[rev-vdW-DF2] solid Cu(C7H11N2)(C6H12) (C7H11N2 has SMILES CC([NH-])=CC1=NCCC1, C6H12 has SMILES C=CC(C)(C)C), molecular crystal, space group P212121, 4 formula units per primitive cell (remark: this method missed its lab check on differences between like compounds; this functional's sublimation energies depend on the pseudopotentials): subl. enthalpy (298 K) = 109.4 kJ mol⁻¹
[r2SCAN+rVV10] hydroxylated hexagonal La2O3(0001), with 10.0 OH per nm², band of the O-H stretch of weakly hydrogen-bonded OH bonded to three La (the lower in wavenumber of 2 such; one mode per cell) at the reacting site before the step O-H* + HfCl4 → O-HfCl3* + HCl, 1.2 nm² cell (remark: such values missed their lab check in r2SCAN+rVV10; one of several forms of this termination): harmonic wavenumber = 3719 cm-1, harmonic freq. (deuterated, H → D) = 2706 cm-1
[DFT-r2SCAN] Ru2Al3 [I4/mmm], Mn atom occupying an Al lattice site, the lowest of the inequivalent sites, rich limits set by the pure elements or spontaneous vacancies, ignoring other compounds (remark: not checked against measurements): solution energy of Mn under Ru-rich conditions, relative to bulk Mn = -0.25 eV, solution energy of Mn under Al-rich conditions, relative to bulk Mn = 1.03 eV
[RPBE-D3//r2SCAN+rVV10] Zr(NEtMe)4 adsorbed on fluorinated rutile SnO2(110), with 4.7 terminal F and 4.7 bridging F per nm², coverage 0.58 per nm², reacted: its Zr on 2 F, rearranged, and in the adsorbate 1 N-N bond formed (remark: not checked against measurements; electrons probably enter the slab's conduction band, so it's sensitive to the cell and method; depends on the slab's thickness; other products may be lower): reaction energy for chemisorption from the gas, with reaction at the surface (negative = exothermic) = -3.80 eV
[DFT-r2SCAN] zincblende InP [F-43m], complex formed by a Be atom occupying an In lattice site and an O atom occupying a P lattice site, charge +2, Cs symmetry, further mode above the host's phonon bands: the 3rd highest of 4, largest on a P with 4 In as neighbours: harmonic wavenumber = 356 cm-1
[rev-vdW-DF2] adlayer of vtms on Al/Cu-terminated η2-CuAl(001) (axes b < c < a), 1.23 nm² cell, vtms: vinyltrimethylsilane, SiC5H12 (remark: the surface itself rearranges; a forced packing, past saturation): work function Φ at 4.1 nm⁻² = 4.40 eV, mean Bader partial charge summed over each adsorbate, at 4.1 adsorbates per square nanometer = -1.21 e
[transition-state theory with Eckart tunneling on ωB97M-V//ωB97X-D3(BJ)] gas-phase protolysis Sc(Me-amd)3 + CH3OH → Sc(Me-amd)2(CH3O) + HMe-amd, HMe-amd: N,N'-dimethylacetamidine, Me-amd: N,N'-dimethylacetamidinate (remark: this method missed its lab check on rates; overstated, as the saddle lies below the reactants): decadic logarithm of the reaction rate constant in cm³ per molecule per second at 100 °C in the high-pressure limit = -9.9, decadic logarithm of the reaction rate constant in cm³ per molecule per second at 200 °C in the high-pressure limit = -11.0, decadic logarithm of the reaction rate constant in cm³ per molecule per second at 300 °C in the high-pressure limit = -11.8, decadic logarithm of the reaction rate constant in cm³ per molecule per second at 400 °C in the high-pressure limit = -12.4
[LC-ωPBE-D3(BJ)/SMD//B3LYP-D4 with no outer waters] aqueous conversion of [Ce(C3H2O4)2(H2O)4] (square antiprismatic, singlet, ligand bound by 4 carboxyl O) to [Ce(C3H2O4)2(H2O)5] (tricapped trigonal prismatic, singlet, ligand bound by 4 carboxyl O), balanced by liquid water; ligand, in any protonation state: malonate (remark: not checked against measurements): standard Gibbs energy change at 25 °C = 23.1 kJ mol⁻¹
[transition-state theory on RPBE//r2SCAN+rVV10] adsorbate-free Co(0001), reaction AlMe2* → AlMe* + Me* (further dissociation; following AlMe3 → AlMe2* + Me*; the grafted Al is bonded to three Co of the surface), 0.84 nm² cell (remark: not checked against measurements; this method's largest rise lies between other states): base-10 logarithm of the rate constant (s⁻¹) at 100 °C, with the start of the path as the reference state = 9.3, base-10 logarithm of the rate constant (s⁻¹) at 200 °C, with the start of the path as the reference state = 9.8, base-10 logarithm of the rate constant (s⁻¹) at 300 °C, with the start of the path as the reference state = 10.2, base-10 logarithm of the rate constant (s⁻¹) at 400 °C, with the start of the path as the reference state = 10.4
[ωB97M-V//ωB97X-D3(BJ)] gas-phase dissociation GaMe2(hmds)⁺ → GaMe2 + hmds⁺ (rearranged), hmds: bis(trimethylsilyl)amido (remark: not checked against measurements): 0 K dissociation energy = 2.05 eV
[HSE06 on r2SCAN geometries] amorphous multicomponent oxide with In, Ga and Zn cations in a mole ratio of 2:1:2, O atom (bonded to 1 In, 1 Ga and 1 Zn; 2.82 Å from the defect) at interstitial H (charge +1; as a hydroxyl; nearest metals Zn at 2.4 Å, Zn at 2.4 Å, In at 2.5 Å, In at 2.6 Å and Ga at 2.7 Å) (remark: such values missed their lab check; a learned potential made the glass): oxygen-17 quadrupolar coupling C_Q = 5.16 MHz
[DFT-HSE06] hydrogen interstitial (H_i) in a-In-Hf-Zn-O with In:Hf:Zn = 3:1:2, 145-atom sample no. 2, Fermi level at the conduction band minimum, against ½H2 (remark: a learned potential made the glass; not checked against measurements): lowest defect formation energy over all sites, charge state +1 = -0.78 eV, formation energy at the energetically preferred site for net charge -1, taking only the hydride form for the -1 state = 0.65 eV, formation energy E_f at the most favorable site for OH with two neighboring trapped electrons at charge -1 = 0.52 eV